DFT results

formula, space group, method, result
Ba4AsCl5, Immm, r2SCAN + SOC, energy separation of the spin-split valence bands 0.00 meV; spin-splitting coefficient α_VB 0.00 eV Å; spin-orbit-induced spin splitting in the conduction band 0.00 meV; spin-splitting strength α in the conduction band 0.00 eV Å
vacancy-ordered double perovskite Cs2HfI6, -, r2SCAN + SOC, energy separation of the spin-split valence bands 0.00 meV; spin-splitting coefficient α_VB 0.00 eV Å; spin-orbit-induced spin splitting in the conduction band 0.00 meV; spin-splitting strength α in the conduction band 0.00 eV Å
monoclinic Cs2HfCl4F2, C2/m, r2SCAN + SOC, energy separation of the spin-split valence bands 0.00 meV; spin-splitting coefficient α_VB 0.00 eV Å; spin-orbit-induced spin splitting in the conduction band 0.00 meV; spin-splitting strength α in the conduction band 0.00 eV Å
C10H8Br4CdN2, P21/c, r2SCAN + SOC, energy separation of the spin-split valence bands 0.00 meV; spin-splitting coefficient α_VB 0.00 eV Å; spin-orbit-induced spin splitting in the conduction band 0.00 meV; spin-splitting strength α in the conduction band 0.00 eV Å
VO2F, Cc, r2SCAN + SOC, energy separation of the spin-split valence bands 0.00 meV; spin-orbit-induced spin splitting in the conduction band 15 meV; spin-splitting strength α in the conduction band 0.07 eV Å
Na2LiAcBr6, R3, r2SCAN + SOC, energy separation of the spin-split valence bands 0.00 meV; spin-orbit-induced spin splitting in the conduction band 0.00 meV
beta-SnS, Cmcm, r2SCAN + SOC, energy separation of the spin-split valence bands 0.00 meV; spin-splitting coefficient α_VB 0.00 eV Å; spin-orbit-induced spin splitting in the conduction band 0.00 meV; spin-splitting strength α in the conduction band 0.00 eV Å
trigonal TlYSnBr6 (thallium yttrium tin bromide), P-31c, r2SCAN + SOC, energy separation of the spin-split valence bands 0.00 meV; spin-splitting coefficient α_VB 0.00 eV Å; spin-orbit-induced spin splitting in the conduction band 0.00 meV; spin-splitting strength α in the conduction band 0.00 eV Å
(N2H6)(AsF3)F2, Ama2, r2SCAN + SOC, energy separation of the spin-split valence bands 0.00 meV; spin-orbit-induced spin splitting in the conduction band 0.00 meV; spin-splitting strength α in the conduction band 0.13 eV Å
KS2O3, Cc, r2SCAN + SOC, energy separation of the spin-split valence bands 4 meV; spin-orbit-induced spin splitting in the conduction band 3 meV
monoclinic PtN2Se2, C2/m, r2SCAN + SOC, energy separation of the spin-split valence bands 0.00 meV; spin-splitting coefficient α_VB 0.00 eV Å; spin-orbit-induced spin splitting in the conduction band 0.00 meV; spin-splitting strength α in the conduction band 0.00 eV Å
CsAcTiS4, P21/m, r2SCAN + SOC, energy separation of the spin-split valence bands 0.00 meV; spin-splitting coefficient α_VB 0.00 eV Å; spin-orbit-induced spin splitting in the conduction band 0.00 meV; spin-splitting strength α in the conduction band 0.00 eV Å
monoclinic C19H16AuClN2, Cc, r2SCAN + SOC, energy separation of the spin-split valence bands 9 meV; spin-splitting coefficient α_VB 0.08 eV Å; spin-orbit-induced spin splitting in the conduction band 0.00 meV
cubic Ba4O3 (barium oxide), P-43m, r2SCAN + SOC, energy separation of the spin-split valence bands 0.00 meV; spin-splitting coefficient α_VB 0.06 eV Å; spin-orbit-induced spin splitting in the conduction band 0.00 meV
hexagonal Ba2(HF)3(AsF6)(BF4)2F, P63/mmc, r2SCAN + SOC, energy separation of the spin-split valence bands 0.00 meV; spin-splitting coefficient α_VB 0.00 eV Å; spin-orbit-induced spin splitting in the conduction band 0.00 meV; spin-splitting strength α in the conduction band 0.00 eV Å
rhombohedral CoAuS2 (cobalt gold sulfide), R-3m, r2SCAN + SOC, energy separation of the spin-split valence bands 0.00 meV; spin-splitting coefficient α_VB 0.00 eV Å; spin-orbit-induced spin splitting in the conduction band 0.00 meV; spin-splitting strength α in the conduction band 0.00 eV Å
NaAlTi3O8, Cm, r2SCAN + SOC, energy separation of the spin-split valence bands 3 meV; spin-orbit-induced spin splitting in the conduction band 2 meV
monoclinic Cs2Pb2TeSe2, C2/m, r2SCAN + SOC, energy separation of the spin-split valence bands 0.00 meV; spin-splitting coefficient α_VB 0.00 eV Å; spin-orbit-induced spin splitting in the conduction band 0.00 meV; spin-splitting strength α in the conduction band 0.00 eV Å
tetragonal CsBrO4, I41/amd, r2SCAN + SOC, energy separation of the spin-split valence bands 0.00 meV; spin-splitting coefficient α_VB 0.00 eV Å; spin-orbit-induced spin splitting in the conduction band 0.00 meV; spin-splitting strength α in the conduction band 0.00 eV Å
orthorhombic NaMoO2(AsO4), Pca21, r2SCAN + SOC, energy separation of the spin-split valence bands 0.00 meV; spin-orbit-induced spin splitting in the conduction band 0.00 meV
Na2(NH3)2B12H12, P-3m1, r2SCAN + SOC, energy separation of the spin-split valence bands 0.00 meV; spin-splitting coefficient α_VB 0.00 eV Å; spin-orbit-induced spin splitting in the conduction band 0.00 meV; spin-splitting strength α in the conduction band 0.00 eV Å
tetragonal K2SiH5F, I4mm, r2SCAN + SOC, energy separation of the spin-split valence bands 0.00 meV; spin-orbit-induced spin splitting in the conduction band 0.00 meV
monoclinic PtSnO4 (platinum tin oxide), P2/m, r2SCAN + SOC, energy separation of the spin-split valence bands 0.00 meV; spin-splitting coefficient α_VB 0.00 eV Å; spin-orbit-induced spin splitting in the conduction band 0.00 meV; spin-splitting strength α in the conduction band 0.00 eV Å
monoclinic C13H15FN2O2, C2/c, r2SCAN + SOC, energy separation of the spin-split valence bands 0.00 meV; spin-splitting coefficient α_VB 0.00 eV Å; spin-orbit-induced spin splitting in the conduction band 0.00 meV; spin-splitting strength α in the conduction band 0.00 eV Å